Compound  Symmetry  System  Method  Remark  Result
zinc-blende AlAs  F-43m  Se on As's site, charge +1, atom: As with 4 Al at 2.44 to 2.47 Å, 4.0 Å from the defect  HSE06 ΔSCF on r2SCAN geometries  such values missed their lab check; one k-point can split like atoms by about 0.3 eV  As 3d core-electron binding energy shift (ΔCEBE) relative to the pristine lattice 0.36 eV
Al2O3 on In0.5Ga0.5As(110)  -  As atom (bonded to 1 Si at 2.34 Å, 1 Ga at 2.54 Å and 1 In at 2.73 Å; bonded to the added Si; 0.6 Å into the In0.5Ga0.5As from the interface) at a Ga dangling bond (backed by three As) with Si in place of the Ga (charge +2; 1.4 Å into the In0.5Ga0.5As from the interface) in a stack  HSE06 ΔSCF  atoms' shifts narrowly missed their lab check; one small model of the interface; the alloy is an ordered stand-in  As 3d core-level shift relative to the same atom in the defect-free structure 1.17 eV
cubic BAs  F-43m  As on B's site next to Be on B's site, charge -1, atom: As with 3 B at 2.05 to 2.06 Å and 1 Be at 2.13 Å, 2.1 Å from the defect  HSE06 ΔSCF on r2SCAN geometries  such values missed their lab check; one k-point can split like atoms by about 0.3 eV  As 3d core-electron binding energy shift (ΔCEBE) relative to the pristine lattice -0.94 eV